First-principles data

hydroxylated α-cristobalite SiO2(101) (single silanols, 4.9 OH/nm²), band of the torsion of OH bonded to Si (one mode per cell) at the reacting site after the step O-H* + HfI4 → O-HfI3* + HI, cell area 1.6 nm²
functional: rev-vdW-DF2
remark: not checked against measurements; the product may have lower forms
IR intensity per cell with the field normal to the surface: 0.0 km/mol

Si3N4(0001) (β phase, clean surface), band of the rock of CH3 bonded to Si (the 3rd highest in wavenumber of 3 such; one mode per cell) at the reacting site after the step SiMe3(NMe2) → SiMe3* + NMe2*, cell area 1.5 nm²
functional: rev-vdW-DF2
remark: not checked against measurements; the product may have lower forms
IR intensity per cell with the field normal to the surface: 0.7 km/mol

Si(100)-(2×1), with one H on each dimer atom, band of the C-C stretch of CH bonded to two C (mixed with the bend of CH bonded to two C; the highest in wavenumber of 3 such; one mode per cell) at the reacting site after the step Si-H* + CoCp2 → Si-C5H5* + CoH(C5H5), 1.2 nm² cell
functional: r²SCAN+rVV10
remark: not checked against measurements; the product may have lower forms
IR intensity per cell with the field normal to the surface: 0.1 km/mol

amorphous InGaZnO4 surface with 6.9 OH groups per nm², band of the bend of OH bonded to Al and In (the lower in wavenumber of 2 such; 2 modes per cell) at the reacting site after the step O-H* + AlMe3 → O-AlMe2* + CH4, cell area 1.2 nm²
functional: rev-vdW-DF2
remark: not checked against measurements; one small patch, and a learned potential made the glass; the product may have lower forms; less sure, as it couples to atoms that were held
IR intensity per cell with the field normal to the surface: 3.5 km/mol

bare (0001) surface of α-Al2O3, band of the antisymmetric Si-C stretch of CH3 bonded to Si (mixed with the rock of CH3 bonded to Si; 2 modes per cell) at the reacting site after the step SiMe3(NMe2) → SiMe3* + NMe2*, cell area 1.4 nm²
functional: r²SCAN+rVV10
remark: not checked against measurements; other bonds also changed, which the equation doesn't show; the product may have lower forms
IR intensity per cell with the field normal to the surface: 9.0 km/mol

Ru(0001) (clean), band of the C-H stretch of CH3 bonded to three Ru (one mode per cell) at the reacting site before the step Me* + H* → CH4 (earlier: CH4 dissociates at a bond to H), cell area 1.0 nm²
functional: r²SCAN+rVV10
remark: not checked against measurements
IR intensity per cell with the field normal to the surface: 0.0 km/mol